First-principles data

Ni3Al2Si [Cmcm], ion: H, by: interstitial, directions: 1
functional: r2SCAN (on a learned potential's structures, which DFT didn't relax again where its forces were small, with any size correction from that potential's own relaxations)
migration energy Em of H_i along the easiest route: 0.57 eV